Simulation summary

ZnTi2GeS6 [Pna21] was studied in r2SCAN+rVV10, where its formation energy equals -1.07 eV/atom.
Within DFT (r2SCAN), TcTe2O6 [P-421m] is found to have a formation energy of -1.22 eV/atom.
Within r2SCAN+U, Mg12Cd2Zn4Ni3O21 [P-3m1] is found to have a formation energy of -2.33 eV/atom.
Cr2Ge [P-62m] was studied in DFT (r2SCAN), where its formation energy equals 0.02 eV/atom.